PBEsol run on Pb₃SnTe₄ (Pm3̄m), Pb_Sn×, calculated in a cell of 32 atoms finished: mean outward shift of the defect site's first shell of neighbours = 0.038 Å, largest shift of a host atom = 0.038 Å
PBE+D3(BJ) run on W3MoSSe7 (P3m1), neutral Se-on-W antisite (site 2 of 3), 36-atom cell finished: mean outward shift of the defect site's first shell of neighbours = 0.127 Å, largest shift of a host atom = 0.204 Å
PBE run on In5AlP2As4 (Pm), neutral In vacancy (site 4 of 5), 24-atom cell finished: mean outward shift of the defect site's first shell of neighbours = -0.237 Å, largest shift of a host atom = 0.306 Å
r²SCAN run on chalcopyrite cadmium germanium diarsenide, Ge_As×, calculated in a cell of 32 atoms finished: mean outward shift of the defect site's first shell of neighbours = -0.012 Å, largest shift of a host atom = 0.056 Å
PBE run on SnSi₅C₆ (P3m1), Si_C× (site 5 of 6), calculated in a cell of 36 atoms finished: mean outward shift of the defect site's first shell of neighbours = 0.240 Å, largest shift of a host atom = 0.304 Å
r²SCAN run on TaAsP (C2/m), neutral Ta vacancy, 36-atom cell finished: mean outward shift of the defect site's first shell of neighbours = 0.038 Å, largest shift of a host atom = 0.203 Å
r²SCAN run on Al₄PSbAs₂ (I4̄), Va_As× (site 2 of 2), calculated in a cell of 32 atoms finished: mean outward shift of the defect site's first shell of neighbours = -0.184 Å, largest shift of a host atom = 0.251 Å
LDA run on SnSi₄Ge₅ (Cm), Si_Ge× (site 4 of 5), calculated in a cell of 30 atoms finished: mean outward shift of the defect site's first shell of neighbours = -0.036 Å, largest shift of a host atom = 0.037 Å
r²SCAN run on Ga₄In₃P₅As₂ (Cm), As_Ga× (site 2 of 4), calculated in a cell of 28 atoms finished: mean outward shift of the defect site's first shell of neighbours = 0.125 Å, largest shift of a host atom = 0.181 Å
r²SCAN+rVV10 run on Ge₄SSe₂Te (Pm), Ge_Te×, calculated in a cell of 32 atoms finished: mean outward shift of the defect site's first shell of neighbours = -0.120 Å, largest shift of a host atom = 0.310 Å
PBE run on W₂TaSi₆ (Fmmm), Va_W×, calculated in a cell of 27 atoms finished: mean outward shift of the defect site's first shell of neighbours = -0.034 Å, largest shift of a host atom = 0.058 Å
r²SCAN run on Ti₂ZrHfN₂ (Cmmm), Va_Hf×, calculated in a cell of 24 atoms finished: mean outward shift of the defect site's first shell of neighbours = 0.057 Å, largest shift of a host atom = 0.102 Å
PBEsol run on TiSiN₂O (Cc), Va_O×, calculated in a cell of 30 atoms finished: mean outward shift of the defect site's first shell of neighbours = -0.214 Å, largest shift of a host atom = 0.291 Å
PBEsol run on InGaAsSb (Pmm2), Va_Ga×, calculated in a cell of 32 atoms finished: mean outward shift of the defect site's first shell of neighbours = -0.347 Å, largest shift of a host atom = 0.521 Å
PBE run on ZrCdSb₂ (P3m1), Va_Sb× (8-fold site), calculated in a cell of 36 atoms finished: mean outward shift of the defect site's first shell of neighbours = -0.282 Å, largest shift of a host atom = 0.811 Å
PBE run on Zn₄SSeTe₂ (P3m1), Va_Te× (site 1 of 2), calculated in a cell of 32 atoms finished: mean outward shift of the defect site's first shell of neighbours = -0.106 Å, largest shift of a host atom = 1.123 Å
PBE+D3(BJ) run on Bi2SbTe3 (P3m1), neutral Sb-on-Bi antisite (site 2 of 4), 36-atom cell finished: mean outward shift of the defect site's first shell of neighbours = -0.050 Å, largest shift of a host atom = 0.058 Å
PBE+D3(BJ) run on MoSSe (P6₃mc), Va_Mo×, calculated in a cell of 24 atoms finished: mean outward shift of the defect site's first shell of neighbours = -0.036 Å, largest shift of a host atom = 0.090 Å
rev-vdW-DF2 run on WMoS₄ (P6̄m2), W_Mo×, 24-atom simulation cell, +1.6% equibiaxial strain parallel to (0001) finished: mean outward shift of the defect site's first shell of neighbours = -0.001 Å, largest shift of a host atom = 0.006 Å
PBE run on AlZrB₄ (Pmmm), Zr_Al×, calculated in a cell of 24 atoms finished: mean outward shift of the defect site's first shell of neighbours = 0.027 Å, largest shift of a host atom = 0.034 Å
PBE run on LaAlO3 (I4/mcm), neutral La vacancy, 40-atom cell finished: mean outward shift of the defect site's first shell of neighbours = 0.091 Å, largest shift of a host atom = 0.306 Å
rev-vdW-DF2 run on PtGeSb₂Te₅ (P3m1), Va_Sb× (site 2 of 2), calculated in a cell of 36 atoms finished: mean outward shift of the defect site's first shell of neighbours = -0.114 Å, largest shift of a host atom = 0.202 Å
PBE+D3(BJ) run on Pt₃SSe₅ (P3m1), Va_Se× (site 1 of 5), calculated in a cell of 36 atoms finished: mean outward shift of the defect site's first shell of neighbours = 0.016 Å, largest shift of a host atom = 0.079 Å
PBE run on W₂Ti (Cmmm), W_Ti×, calculated in a cell of 36 atoms (remark: doubtful: the result may have an error that comes from the set-up or the analysis) finished: mean outward shift of the defect site's first shell of neighbours = -0.003 Å
PBEsol run on AlCo₂Fe₃ (P4/mmm), Va_Fe× (8-fold site), calculated in a cell of 24 atoms finished: mean outward shift of the defect site's first shell of neighbours = -0.034 Å, largest shift of a host atom = 0.069 Å
PBEsol run on AlGa₂P₂As (Imm2), Va_Ga× (next to 4 P), calculated in a cell of 30 atoms finished: mean outward shift of the defect site's first shell of neighbours = -0.160 Å, largest shift of a host atom = 0.174 Å
rev-vdW-DF2 run on MoVS4 (P-6m2), neutral S vacancy (next to 3 V), 24-atom cell finished: mean outward shift of the defect site's first shell of neighbours = 0.199 Å, largest shift of a host atom = 0.551 Å
PBEsol run on NiFeB₂ (I4̄m2), Va_Fe×, calculated in a cell of 32 atoms finished: mean outward shift of the defect site's first shell of neighbours = -0.001 Å, largest shift of a host atom = 0.091 Å
rev-vdW-DF2 run on PtHfS₂Se₂ (Pm), Va_S× (next to 1 Hf and 2 Pt), calculated in a cell of 24 atoms finished: mean outward shift of the defect site's first shell of neighbours = 0.031 Å, largest shift of a host atom = 0.123 Å
PBE run on MoSi₂ (moly disilicide) (Fmmm), Si_Mo×, 27-atom simulation cell, +0.75% equibiaxial strain parallel to (110) finished: mean outward shift of the defect site's first shell of neighbours = 0.038 Å, largest shift of a host atom = 0.056 Å
PBEsol run on Al8C3N4 (R-3m), neutral Al-on-C antisite (6-fold site), 45-atom cell finished: mean outward shift of the defect site's first shell of neighbours = 0.249 Å, largest shift of a host atom = 0.251 Å
r²SCAN run on A15 niobium-three-tin, Va_Sn×, calculated in a cell of 32 atoms finished: mean outward shift of the defect site's first shell of neighbours = -0.033 Å, largest shift of a host atom = 0.034 Å